DFT results

Formula & Space group & Case & expt. & Method & Remark & Result \\
\hline
Cd2SeTe (11-20) & P3m1 & 4.4 Å thick film & - & SCAN & - & ionization potential 5.94 eV \\
TaNbP2 & Cm & - & - & LDA & - & ΔH_f -1.08 eV atom⁻¹ \\
BaAl2TiO6 & R-3 & - & - & PBEsol & doubtful & hole effective mass m_h* harmonically averaged over directions 1.686 m₀ \\
hexagonal zinc(II) sulfide & - & P_{S}, 1 out of 18 & - & mBJ & - & total spin magnetic moment of the cell 1 μB; largest local spin magnetic moment μ_spin 0.279 μB \\
Zn2SeTe & P2 & - & - & Stillinger-Weber (force field) & doubtful: it relaxed to a cell whose proportions differ from the given one's by over 8% & bulk elastic modulus 93 GPa \\
ReCoSi2 & P2_1 & - & - & MACE-MPA-0 (machine-learned potential) & without LO-TO splitting & highest phonon wavenumber at q = 0 (without LO–TO splitting) 420 1/cm \\
AgAl4 & R-3m & - & - & vdW-DF2 & - & density of states within about 0.2 eV of the Fermi energy 0.312 states/eV per atom \\
Ti2Fe3Ga & P6_3/mmc & - & - & PBE & doubtful & V/N 13.3 Å³ per atom \\
LuOF & R-3m & (0001) surface, 18.6 Å film & - & HSE06@PBE & - & ionization potential 7.86 eV \\
cubic boron nitride (110) & - & 7.7 Å thick film & BN (cubic, F-43m): electron affinity -0.3 eV & PBE & - & EA 4.14 eV \\
MgPb3O4 & P4mm & Sb_{Pb} (site 3 of 3), 1 out of 12 & - & rev-vdW-DF2 & doubtful & substitution energy 0.51 eV \\
Hf3ZrO8 & I-42m & V_{O}[0] (10-fold site), 24-atom supercell, referenced to the pure elements & - & PBEsol & - & energy of formation 6.14 eV \\
CoNiGe2Si2 & R3m & Pd substituting for Co, 1 in 4 & - & r2SCAN & - & density of states within about 0.4 eV of the Fermi energy 0.252 states/eV per atom \\
CoAgCu3 (010) & Imm2 & 3.7 Å thick film & - & EAM (force field) & - & specific surface energy 1.61 J/m2 \\
MgZn4Te5 (11-20) & R3m & 6.6 Å thick film & - & PBE & - & mean nearest-neighbor separation 2.645 Å; slab thickness between the outermost nuclei 4.992 Å; minimum interatomic distance 2.611 Å \\
PdCd3 & Pm-3m & (111) surface, 9.6 Å film & - & vdW-DF-cx & - & electron work function 4.30 eV \\
TaZrSe4 & C2/c & - & - & PBE+D3(BJ) & - & density of states within about 0.4 eV of the Fermi energy 0.409 states/eV per atom \\
ZrMoN2 & P-6m2 & (11-20) surface, 4.5 Å film & - & PET-MAD-S 1.6 (machine-learned potential) & - & specific surface energy 1.85 J/m2 \\
Li2AgP & P6_3/mmc & Zn_{Ag}, 1 out of 6 & - & PBEsol & - & density of states within about 0.4 eV of the Fermi energy 0.102 states/eV per atom \\
rhombohedral bismuth triselenide & - & isolated sheet, 1-layer slab & - & LDA & - & EA 5.14 eV \\
Sn3Ge3SeS2Te3 & Cm & - & - & MACE-MPA-0 (machine-learned potential) & - & polycrystalline transverse sound velocity 1.617 km s⁻¹; Debye characteristic temperature from elastic data 177.6 K \\
Sn2CSi9 & P3 & - & - & MACE-MPA-0 (machine-learned potential) & - & C44 25.73 GPa; highest Γ-point phonon frequency of the simulation cell 514.3 1/cm; ΔE_mix vs. P3 SnSi3 and P3 CSi3 31.25 meV per atom; ν_VRH 0.285; aggregate compressional wave velocity V_P 5.469 km s⁻¹; polycrystalline transverse sound velocity 2.997 km s⁻¹ \\
sulvanite copper niobium selenide & P-43m & - & - & PBE & - & V/N 23.4 Å³ per atom \\
GeSb2S2Te2 & R3m & sheet, 2 layers & - & HSE03 & doubtful & computed energy gap 0.52 eV \\